| Formula | Symmetry | System | Method | Formation energy [eV/atom] |
|---|---|---|---|---|
| barium iron niobate | P4/mmm, tetragonal | initially P4/mmm | PBEsol | -2.64 |